DFT results

Formula	Symmetry	Theory	Result
CH4LiO3P	P21/c	r2SCAN+rVV10	hole eff. mass (b direction) 2.3 m_0; hole effective mass along c 6.5 m_0
C13H11Cl2CuN3OS	P-1	r2SCAN+rVV10	effective hole mass parallel to a 2.4 m_0; effective mass of holes at 7° to the c-axis 32 m_0